* gaseous Ge(SiCl3)Cl3⁻, doublet, anion of: trichloro(trichlorosilyl)germane: ωB97X-D3(BJ) Ge-Si internuclear distance 2.393 Å, smallest germanium–chlorine internuclear separation (central atom to ligand) 2.212 Å, maximum centre-to-ligand Ge–Cl distance 2.351 Å, smallest chlorine–germanium–chlorine angle 102 °, largest angle subtended at Ge by two Cl atoms 154 °, smallest Cl–Ge–Si bond angle 94 °
* first intermediate in the aqueous cleavage of the Ge-Si bond of Ge(OH)3-SiH3 (a cluster model of SiGe) by F⁻, 3 further explicit waters, etchant at 1 mol/L, associative path; at this point: adduct: B3LYP-D4/C-PCM Ge–Si distance to the leaving group 2.392 Å, new-bond length d(Ge–F) 1.985 Å, angle between the newly formed bond and the leaving-group bond 86 °
* transition state in the aqueous cleavage of the Ge-Si bond of GeH-Si at a corner of a ten-atom cage cut from silicon and capped with H, as on a (111) face, with Si elsewhere (a cluster model of SiGe) by HF, 3 further explicit waters, etchant at 1 mol/L, direct path with no adduct; at this point: Ge-F forms, Ge-Si breaks and H transfer: B3LYP-D4/C-PCM Ge–Si distance to the leaving group 3.534 Å, modulus of the imaginary frequency ωi 128 cm^-1, r(Ge–F, forming) 1.852 Å, angle between the forming bond and the leaving-group bond 171 °
* TS2 for Ge–Si cleavage in Ge(SiH3)(OH)2-SiH3 (SiGe cluster model) by F⁻ in water, no further explicit waters, etchant at 1 mol/L, associative path; at this point: Ge-Si breaks: B3LYP-D4/C-PCM Ge–Si distance to the leaving group 3.694 Å, modulus of the imaginary frequency ωi 42 cm^-1
* third transition state in the aqueous oxidation of the Ge-Si bond of Ge(SiH3)(OH)2-SiH3 (a cluster model of SiGe) by HO2⁻, 1 further explicit water, etchant at 1 mol/L, multistep oxidation; at this point: Ge-O forms and O-O breaks: B3LYP-D4/C-PCM Ge–Si distance to the leaving group 4.781 Å, modulus of the imaginary frequency ωi 289 cm^-1, r(Ge–O, forming) 2.745 Å, angle between the forming bond and the leaving-group bond 24 °
* the intermediate in the aqueous cleavage of the Ge-Si bond of Ge(SiH3)3-SiH3 (a cluster model of SiGe) by OH⁻, 3 further explicit waters, etchant at 1 mol/L, direct path with no adduct; at this point: with the bond broken and a new group on the center: B3LYP-D4/C-PCM Ge–Si distance to the leaving group 4.022 Å, new-bond length d(Ge–O) 1.856 Å, angle between the newly formed bond and the leaving-group bond 53 °
* the second transition state in the aqueous oxidation of the Ge-Si bond of GeH3-SiH3 (a cluster model of SiGe) by H2O2, 3 further explicit waters, etchant at 1 mol/L, multistep oxidation; at this point: Ge-O forms, Ge-Si breaks, O-O breaks and H transfer: B3LYP-D4/C-PCM Ge–Si distance to the leaving group 2.505 Å, modulus of the imaginary frequency ωi 534 cm^-1, r(Ge–O, forming) 2.630 Å, angle between the forming bond and the leaving-group bond 41 °
* GeH2(SiH3)-SiH3(aq), initial state, bond at the dash not yet attacked: B3LYP-D4/C-PCM Ge–Si distance to the leaving group 2.391 Å
* TS2 for Ge–Si cleavage in Ge(SiH3)2(OH)-SiH3 (SiGe cluster model) by F⁻ in water, 3 further explicit waters, etchant at 1 mol/L, associative path; at this point: Ge-Si breaks: B3LYP-D4/C-PCM Ge–Si distance to the leaving group 3.247 Å, modulus of the imaginary frequency ωi 47 cm^-1
* transition state in the aqueous cleavage of the Ge-Si bond of Ge(SiH3)(OH)2-SiH3 (a cluster model of SiGe) by water (helped by HF), 3 further explicit waters, etchant at 1 mol/L, direct path with no adduct; at this point: Ge-O forms, Ge-Si breaks and H transfer: B3LYP-D4/C-PCM Ge–Si distance to the leaving group 3.540 Å, modulus of the imaginary frequency ωi 51 cm^-1, r(Ge–O, forming) 1.830 Å, angle between the forming bond and the leaving-group bond 68 °
* gaseous Ge(SiH3), name: (silyl)germanium: ωB97X-D3(BJ) Ge-Si internuclear distance 2.418 Å
* first intermediate in the aqueous cleavage of the Ge-Si bond of Ge(OSiH3)3-SiH3 (a cluster model of SiGe under its native oxide) by OH⁻, 3 further explicit waters, etchant at 1 mol/L, associative path; at this point: adduct: B3LYP-D4/C-PCM Ge–Si distance to the leaving group 2.390 Å